Crystal	Space group	System	Method	Lattice constant a [Å]	Lattice constant b [Å]	Lattice constant c [Å]	Mean distance from the doped site to its 4 nearest neighbours [Å]	Change in volume per atom [%]
In2AlP3	C2221	Sn substituting for In (site 1 of 2), 1 in 8	r2SCAN	5.804	17.15	5.790	2.616	0.760